DFT results

At the r²SCAN+rVV10 on rescaled r²SCAN geometries level, an interstitial F atom (Fᵢ) in hafnium carbide (HfC) (Fm3̄m, #225) (F on the C site with the host atom pushed off it, p(HF) = p(H₂) = 1 bar, assuming no compound formation) (remark: not checked against measurements) shows a log₁₀ c_eq (dissolved F atoms per host atom, T = 100 °C) of -42.4, a log₁₀ c_eq (dissolved F atoms per host atom, T = 400 °C) of -25.0 and a log₁₀ c_eq (dissolved F atoms per host atom, T = 800 °C) of -16.8.

According to r2SCAN, Si-site-doped SiGe (F-43m) with 7.3×10²⁰ V atoms per cm³ (3.12% of that sublattice) (ordered alloy, periodic dopants in charge state q = 0, undoped lattice parameters from r2SCAN, w/o SOC) (remark: the same calculation in HSE06 missed its lab check) has a computed ΔE_g on doping (host-like band edges) of 0.117 eV.

At the LDA level, iron-doped wurtzite GaN (4.17% of cation sites) (unstressed, one Ga₄₆Fe₂N₄₈ SQS, +P to −P along the lowest unconstrained path located, 48 f.u. switched) (remark: not checked against measurements) shows a transition-state energy for polarization switching, relative to the initial polar state of 123.4 meV per formula unit.

At the r2SCAN level, an In atom (bonded to 5 O; to 6 O without the defect; 2.12 Å from the defect) at an O vacancy (charge 0; the missing O was bonded to 4 In; nearest metals In at 2.0 Å, In at 2.1 Å, In at 2.2 Å, In at 2.6 Å and Ga at 3.5 Å) in amorphous In-Ga-Zn oxide (In:Ga:Zn = 3:1:2) (remark: not checked against measurements; a learned potential made the glass; includes a lasting rearrangement of the glass; with the core hole its sign may differ) shows an initial-state In 1s core-level binding energy shift relative to the In average in the defect-free film of 0.26 eV and a defect-induced initial-state shift in the In 1s binding energy of the same atom of 0.16 eV.